First-principles data

According to PET-MAD-S 1.6 (machine-learned potential), a sheet of Sn3GeS2Se6 has a mixing energy relative to isostructural Sn2SSe3 and Ge2SSe3 sheets of 14.95 meV/atom.